We ran PBEsol on the point defect Sn_{Hg}⁰ in SnHgCu₂S₂Se₂ (C2, #5) (32-atom simulation cell, with respect to the elemental phases) and found that its defect formation energy is 0.42 eV.
We ran MS-PBEl on the point defect Y_{In}⁰ in InPd₄Sc₂Y (R3̄m, #166) (32-atom simulation cell, with respect to the elemental phases) and found that its defect formation energy is 0.11 eV.
We ran r2SCAN on the point defect V_{Si}⁰ (site 1 of 3) in ordered Ge₀.₄Si₀.₆C (Imm2, #44) (50-atom simulation cell, with respect to the elemental phases) and found that its defect formation energy is 6.59 eV.
When the point defect V_{S}⁰ (4-fold site) in copper antimony disulfide (P1̄, #2) (32-atom simulation cell, with respect to the elemental phases) is calculated with LDA (remark: doubtful: it includes the strain energy of another functional's geometry), the defect formation energy is 1.40 eV.